crystal & symmetry & case & functional & net magnetic moment μ [μ_B/atom] \\
\hline
MnRuBr6 & No. 12 & constrained to the CuRuBr6 lattice & LDA & 0.69 \\
Sc2CrAuC & Cmmm & spins parallel & HSE06 & 0.53 \\